Within r²SCAN+U, perovskite calcium manganite (Pnma, orthorhombic) is found to have a net moment of 0.00 μB per atom.